DFT results

compound  space group  theory  result
AgPaSe3  C2/m  r²SCAN + SOC  spin-splitting energy ΔE (VB) 0.00 meV; valence-band spin-splitting constant 0.00 eV Å; spin splitting Δ_CB 0.00 meV; spin-splitting coefficient α for conduction electrons 0.00 eV Å
orthorhombic As₃ScSr₃  No. 64  r²SCAN + SOC  spin-splitting energy ΔE (VB) 0.00 meV; valence-band spin-splitting constant 0.00 eV Å; spin splitting Δ_CB 0.00 meV; spin-splitting coefficient α for conduction electrons 0.00 eV Å
trigonal Ge₂HgO₈Ra₃  No. 164  r²SCAN + SOC  spin-splitting energy ΔE (VB) 0.00 meV; valence-band spin-splitting constant 0.00 eV Å; spin splitting Δ_CB 0.00 meV; spin-splitting coefficient α for conduction electrons 0.00 eV Å
orthorhombic H₄MgRb₂  No. 62  r²SCAN + SOC  spin-splitting energy ΔE (VB) 0.00 meV; valence-band spin-splitting constant 0.00 eV Å; spin splitting Δ_CB 0.00 meV; spin-splitting coefficient α for conduction electrons 0.00 eV Å
monoclinic ordered CdBr₁.₅Cl₀.₅  No. 6  r²SCAN + SOC  spin-splitting energy ΔE (VB) 6 meV; valence-band spin-splitting constant 0.14 eV Å; spin splitting Δ_CB 0.00 meV; spin-splitting coefficient α for conduction electrons 0.07 eV Å
monoclinic BrF₂HPb  No. 11  r²SCAN + SOC  spin-splitting energy ΔE (VB) 0.00 meV; valence-band spin-splitting constant 0.00 eV Å; spin splitting Δ_CB 0.00 meV; spin-splitting coefficient α for conduction electrons 0.00 eV Å
orthorhombic CaCu₂S₂  No. 62  r²SCAN + SOC  spin-splitting energy ΔE (VB) 0.00 meV; valence-band spin-splitting constant 0.00 eV Å; spin splitting Δ_CB 0.00 meV; spin-splitting coefficient α for conduction electrons 0.00 eV Å
orthorhombic AgCl₄CsTl₂  No. 63  r²SCAN + SOC  spin-splitting energy ΔE (VB) 0.00 meV; valence-band spin-splitting constant 0.00 eV Å; spin splitting Δ_CB 0.00 meV; spin-splitting coefficient α for conduction electrons 0.00 eV Å
rhombohedral F₆HgNi  No. 148  r²SCAN + SOC  spin-splitting energy ΔE (VB) 0.00 meV; valence-band spin-splitting constant 0.00 eV Å; spin splitting Δ_CB 0.00 meV; spin-splitting coefficient α for conduction electrons 0.00 eV Å
pyrochlore cadmium pyrotantalate  -  r²SCAN + SOC  spin-splitting energy ΔE (VB) 0.00 meV; valence-band spin-splitting constant 0.00 eV Å; spin splitting Δ_CB 0.00 meV; spin-splitting coefficient α for conduction electrons 0.00 eV Å
La2Ti2O7  P21  r²SCAN + SOC  spin-splitting energy ΔE (VB) 2 meV; spin splitting Δ_CB 0.00 meV
triclinic C₁₅H₁₀O₂  No. 2  r²SCAN + SOC  spin-splitting energy ΔE (VB) 0.00 meV; valence-band spin-splitting constant 0.00 eV Å; spin splitting Δ_CB 0.00 meV; spin-splitting coefficient α for conduction electrons 0.00 eV Å
Mg2Nb2O7  C2/m  r²SCAN + SOC  spin-splitting energy ΔE (VB) 0.00 meV; valence-band spin-splitting constant 0.00 eV Å; spin splitting Δ_CB 0.00 meV; spin-splitting coefficient α for conduction electrons 0.00 eV Å
trigonal F₆Hg₃O₂Sn  No. 164  r²SCAN + SOC  spin-splitting energy ΔE (VB) 0.00 meV; valence-band spin-splitting constant 0.00 eV Å; spin splitting Δ_CB 0.00 meV; spin-splitting coefficient α for conduction electrons 0.00 eV Å
monoclinic C₂H₇NO₂S  No. 14  r²SCAN + SOC  spin-splitting energy ΔE (VB) 0.00 meV; valence-band spin-splitting constant 0.00 eV Å; spin splitting Δ_CB 0.00 meV; spin-splitting coefficient α for conduction electrons 0.00 eV Å
monoclinic BrSe₄V  No. 15  r²SCAN + SOC  spin-splitting energy ΔE (VB) 0.00 meV; valence-band spin-splitting constant 0.00 eV Å; spin splitting Δ_CB 0.00 meV; spin-splitting coefficient α for conduction electrons 0.00 eV Å
hexagonal Na₃As (trisodium arsenide)  No. 185  r²SCAN + SOC  spin-splitting energy ΔE (VB) 0.00 meV; spin splitting Δ_CB 0.00 meV
triclinic C₁₅H₁₂N₂OS  No. 2  r²SCAN + SOC  spin-splitting energy ΔE (VB) 0.00 meV; valence-band spin-splitting constant 0.00 eV Å; spin splitting Δ_CB 0.00 meV; spin-splitting coefficient α for conduction electrons 0.00 eV Å
trigonal Br₆NaRb₂Rh  No. 164  r²SCAN + SOC  spin-splitting energy ΔE (VB) 0.00 meV; valence-band spin-splitting constant 0.00 eV Å; spin splitting Δ_CB 0.00 meV; spin-splitting coefficient α for conduction electrons 0.00 eV Å
RbNaAt2  R-3m  r²SCAN + SOC  spin-splitting energy ΔE (VB) 0.00 meV; valence-band spin-splitting constant 0.00 eV Å; spin splitting Δ_CB 0.00 meV; spin-splitting coefficient α for conduction electrons 0.00 eV Å
monoclinic C₁₄H₁₀CdN₆O₆  No. 15  r²SCAN + SOC  spin-splitting energy ΔE (VB) 0.00 meV; valence-band spin-splitting constant 0.00 eV Å; spin splitting Δ_CB 0.00 meV; spin-splitting coefficient α for conduction electrons 0.00 eV Å
HgCdSe2  Pmn21  r²SCAN + SOC  spin-splitting energy ΔE (VB) 0.00 meV; valence-band spin-splitting constant 0.16 eV Å; spin splitting Δ_CB 9 meV; spin-splitting coefficient α for conduction electrons 1.1 eV Å
LaMoO5  P21/c  r²SCAN + SOC  spin-splitting energy ΔE (VB) 0.00 meV; valence-band spin-splitting constant 0.00 eV Å; spin splitting Δ_CB 0.00 meV; spin-splitting coefficient α for conduction electrons 0.00 eV Å
monoclinic AlCr₂CsO₈  No. 12  r²SCAN + SOC  spin-splitting energy ΔE (VB) 0.00 meV; valence-band spin-splitting constant 0.00 eV Å; spin splitting Δ_CB 0.00 meV; spin-splitting coefficient α for conduction electrons 0.00 eV Å
trigonal F₆KTlZn  No. 163  r²SCAN + SOC  spin-splitting energy ΔE (VB) 0.00 meV; valence-band spin-splitting constant 0.00 eV Å; spin splitting Δ_CB 0.00 meV; spin-splitting coefficient α for conduction electrons 0.00 eV Å
monoclinic BrI₂OTa  No. 12  r²SCAN + SOC  spin-splitting energy ΔE (VB) 0.00 meV; valence-band spin-splitting constant 0.00 eV Å; spin splitting Δ_CB 0.00 meV; spin-splitting coefficient α for conduction electrons 0.00 eV Å
orthorhombic Ba(SCN)Cl·H₂O  No. 62  r²SCAN + SOC  spin-splitting energy ΔE (VB) 0.00 meV; valence-band spin-splitting constant 0.00 eV Å; spin splitting Δ_CB 0.00 meV; spin-splitting coefficient α for conduction electrons 0.00 eV Å
TeSO4  C2/c  r²SCAN + SOC  spin-splitting energy ΔE (VB) 0.00 meV; valence-band spin-splitting constant 0.00 eV Å; spin splitting Δ_CB 0.00 meV; spin-splitting coefficient α for conduction electrons 0.00 eV Å
tetragonal As₂BaGe  No. 122  r²SCAN + SOC  spin-splitting energy ΔE (VB) 5 meV; valence-band spin-splitting constant 0.20 eV Å; spin splitting Δ_CB 14 meV
tetragonal Cl₂F₈Sr  No. 97  r²SCAN + SOC  spin-splitting energy ΔE (VB) 3 meV; spin splitting Δ_CB 0.00 meV
orthorhombic CsF₆ScSr  No. 74  r²SCAN + SOC  spin-splitting energy ΔE (VB) 0.00 meV; valence-band spin-splitting constant 0.00 eV Å; spin splitting Δ_CB 0.00 meV; spin-splitting coefficient α for conduction electrons 0.00 eV Å
hexagonal Ca₁₀O₂₅V₆  No. 174  r²SCAN + SOC  spin-splitting energy ΔE (VB) 0.00 meV; spin splitting Δ_CB 0.00 meV